Calculated properties

an O vacancy in amorphous InGaZnO4 (cooled at 3 K/ps), mean over 3 sites with 2 In + 1 Ga around the O site
functional: HSE
remark: a learned potential made the glass; not checked against measurements; the RPA puts such levels lower in energy; leaves out sites that trap nothing; some of its traps are shallow in r2SCAN, and may ionise in a larger cell
transition level ε(0/2+) measured down from the CBM: 0.00 eV
energy of the conduction band minimum relative to the (+2/0) transition level, after any downhill hop at each charge: -0.08 eV
+2/0 transition level below the conduction band, with both charges kept at one site: 0.20 eV